{"compound": "(2×1)-reconstructed Si0.5Ge0.5(100) surface with each dimer atom capped by a single H", "system": "band of the Ge-H stretch of GeH bonded to Ge and two Si (2 modes per cell), 1.2 nm² supercell", "method": "DFT-PBEsol", "remark": "one random arrangement of the alloy", "mean length of the stretching bonds [Å]": 1.548}